crystal; symmetry; functional; remark; result
NbMnSi; P-62m; r2SCAN meta-GGA; -; Fermi-level spin polarization magnitude 8 %
Ba2Fe2Al2H13; P1, triclinic; r2SCAN meta-GGA; the magnetic order is undecided; "Fermi-level spin polarization magnitude 5 %; magnetic energy difference ΔE = E_other − E_FM (lowest-energy other order) 1 meV per magnetic atom"